Computed values

compound & case & functional & remark & result \\
\hline
Re on S's site in free-standing monolayer 2H-MoS2 & - & r2SCAN+rVV10 + spin-orbit coupling & such values missed their lab check & (+1/0) thermodynamic transition level above the valence band edge 0.01 eV; (+1/0) thermodynamic transition level below the conduction band edge 1.72 eV; absolute (+1/0) transition level (vacuum level = 0) -6.12 eV; (0/-1) thermodynamic transition level above the valence band edge 1.90 eV; (0/-1) thermodynamic transition level below the conduction band edge -0.17 eV; absolute (0/-1) transition level (vacuum level = 0) -4.23 eV \\
wurtzite cadmium sulphide & Ru_Cd & r2SCAN+rVV10 with HSE06 band edges & less sure for a partly filled d or f shell; a charge may not be stable & (0/-1) thermodynamic transition level above the valence band edge 2.21 eV; (0/-1) thermodynamic transition level below the conduction band edge 0.02 eV \\